Sr2CaSbO6 [C2/m] / r²SCAN / magnetization M: 0.10 μ_B/atom
VNi2Pd6 [C2/m] / r²SCAN / logarithmic volume derivative of the magnetic moment: 3.16 / modulus of hydrostatic compression: 176 GPa
KTlV₂Br₈ [No. 148] / r2SCAN+U+rVV10 / distance between the nearest vanadium and bromine atoms: 2.36 Å / distance between the nearest potassium and bromine atoms: 3.30 Å / distance between the nearest thallium and bromine atoms: 3.58 Å
BaTa4S8 [P-1] / r2SCAN+rVV10 / g(EF): 0.37 per eV per atom